DFT results

Calculations on H⁺ release from aqueous [Zn(HSO4)(H2O)5]⁺ to form dissolved [Zn(SO4)(H2O)5] (ligand, in any protonation state: sulfate) with ωB97M-V/SMD//B3LYP-D4 with 12 explicit outer waters (remark: this method missed its lab check; the method's mean absolute error on like measurements is 1.6 log units) yield a pKa at 25 °C of -1.0 and a standard Gibbs energy of reaction at 25 °C of -5.9 kJ/mol.
Calculations on the reaction [SbF2(OH)2]⁻ + H2O ⇌ [SbF2(OH)3]²⁻ + H⁺ in aqueous solution with PBE0-D3(BJ)/SMD//B3LYP-D4 with no outer waters and a literature proton hydration energy (remark: the same calculation in ωB97M-V/SMD missed its lab check; the method's mean absolute error on like measurements is 4.1 log units) yield a pKa at 25 °C of 24.7.
Calculations on the acid dissociation equilibrium HNCS ⇌ H⁺ + NCS⁻ in aqueous solution (ligand, in any protonation state: thiocyanate) with ωB97M-V/C-PCM//B3LYP-D4 with no outer waters and a literature proton hydration energy (remark: the same calculation in ωB97M-V/SMD missed its lab check) yield a pKa at 25 °C of -2.6.
Calculations on the deprotonation of [Ni(C2H7NO)(H2O)4]²⁺ in water to give [Ni(C2H6NO)(H2O)4]⁺ and H⁺ (ligand, in any protonation state: ethanolamine) with r2SCAN-D4/SMD//B3LYP-D4 with no outer waters and a literature proton hydration energy (remark: the same calculation in ωB97M-V/SMD missed its lab check; the method's mean absolute error on like measurements is 4.0 log units) yield a pKa at 25 °C of 10.3.
Calculations on the acid dissociation equilibrium C2H3N3 ⇌ H⁺ + C2H2N3⁻ in aqueous solution (ligand, in any protonation state: 1,2,3-triazole) with ωB97M-V/SMD//B3LYP-D4 with 12 explicit outer waters plus a DLPNO-CCSD(T) correction found without them (remark: the method's mean absolute error on like measurements is 1.0 log units) yield a pKa at 25 °C of 8.6.
Calculations on H⁺ release from aqueous [Co(C5H7O2)(H2O)4]⁺ to form dissolved [Co(C5H7O2)(OH)(H2O)3] (ligand, in any protonation state: acetylacetonate) with PBE0-D3(BJ)/SMD//B3LYP-D4 with 12 explicit outer waters (remark: the same calculation in ωB97M-V/SMD missed its lab check; the method's mean absolute error on like measurements is 2.2 log units) yield a pKa at 25 °C of 6.7.
With PBE0-D3(BJ)/SMD//B3LYP-D4 with 12 explicit outer waters, we obtain for H⁺ release from aqueous [Ni(C6H5O2)(H2O)4]⁺ to form dissolved [Ni(C6H4O2)(H2O)4] (ligand, in any protonation state: catecholate) (remark: the same calculation in ωB97M-V/SMD missed its lab check; the method's mean absolute error on like measurements is 2.2 log units) a pKa at 25 °C of 2.3.
Calculations on the deprotonation of [Sn(NH3)2(H2O)2]²⁺ in water to give [Sn(NH3)2(OH)(H2O)]⁺ and H⁺ with ωB97M-V/SMD//B3LYP-D4 with 12 explicit outer waters plus a DLPNO-CCSD(T) correction found without them (remark: the same calculation in ωB97M-V/SMD missed its lab check; the method's mean absolute error on like measurements is 1.9 log units) yield a pKa at 25 °C of 3.0.
With PBE0-D3(BJ)/SMD//B3LYP-D4 with no outer waters and a literature proton hydration energy, we obtain for the aqueous equilibrium [Sb(OH)5(H2O)] ⇌ [Sb(OH)6]⁻ + H⁺ (remark: the same calculation in ωB97M-V/SMD missed its lab check; the method's mean absolute error on like measurements is 4.1 log units) a pKa at 25 °C of 2.6.
With r2SCAN-D4/SMD//B3LYP-D4 with no outer waters and a literature proton hydration energy, we obtain for the protolytic equilibrium [LaF3(H2O)5] ⇌ H⁺ + [LaF3(OH)(H2O)3]⁻ + H2O in aqueous medium (remark: the same calculation in ωB97M-V/SMD missed its lab check; the method's mean absolute error on like measurements is 4.0 log units) a pKa at 25 °C of 14.1.
Calculations on the acid dissociation equilibrium H3NSO3 ⇌ H⁺ + H2NSO3⁻ in aqueous solution (ligand, in any protonation state: sulfamate) with r2SCAN-D4/SMD//B3LYP-D4 with 12 explicit outer waters (remark: the method's mean absolute error on like measurements is 2.0 log units) yield a pKa at 25 °C of 1.0.
Calculations on the deprotonation of [AlCl(H2O)5]²⁺ in water to give [AlCl(OH)(H2O)4]⁺ and H⁺ with PBE0-D3(BJ)/SMD//B3LYP-D4 with 12 explicit outer waters (remark: the same calculation in ωB97M-V/SMD missed its lab check; the method's mean absolute error on like measurements is 2.2 log units) yield a pKa at 25 °C of 3.4.
With PBE0-D3(BJ)/SMD//B3LYP-D4 with 12 explicit outer waters, we obtain for [Al(NH2OH)(H2O)5]3+ = [Al(NH2OH)(OH)(H2O)4]2+ + H+ (aqueous) (ligand, in any protonation state: hydroxylamine) (remark: the same calculation in ωB97M-V/SMD missed its lab check; the method's mean absolute error on like measurements is 2.2 log units) a pKa at 25 °C of 4.7.
With ωB97M-V/SMD//B3LYP-D4 with no outer waters and a literature proton hydration energy, we obtain for the reaction [SbCl(OH)2] + H2O ⇌ [SbCl(OH)3]⁻ + H⁺ in aqueous solution (remark: this method missed its lab check; the method's mean absolute error on like measurements is 4.1 log units) a pKa at 25 °C of 4.2 and a standard Gibbs energy of reaction at 25 °C of 23.9 kJ/mol.
With ωB97M-V/SMD//B3LYP-D4 with 12 explicit outer waters, we obtain for the dissociation of [Ni(C2H5O7P2)(H2O)4]⁻ into [Ni(C2H4O7P2)(H2O)4]²⁻ and H⁺ in water (ligand, in any protonation state: 1-hydroxyethane-1,1-diphosphonate) (remark: this method missed its lab check; the method's mean absolute error on like measurements is 1.6 log units) a pKa at 25 °C of 9.0 and a standard Gibbs energy of reaction at 25 °C of 51.4 kJ/mol.
Calculations on H⁺ release from aqueous [Fe(C6H4O2)(H2O)4]⁺ to form dissolved [Fe(C6H4O2)(OH)(H2O)3] (ligand, in any protonation state: catecholate) with PBE0-D3(BJ)/SMD//B3LYP-D4 with 12 explicit outer waters (remark: the same calculation in ωB97M-V/SMD missed its lab check; the method's mean absolute error on like measurements is 2.2 log units; a ligand is largely a radical, so the oxidation state is only formal) yield a pKa at 25 °C of 6.5.